{"compound": "SrPd₂Si", "space_group": "Pmmn", "method": "r²SCAN", "mean Bader effective charge QB of Sr [e]": 1.42, "mean Bader effective charge QB of Pd [e]": -0.81, "mean Bader effective charge QB of Si [e]": 0.20}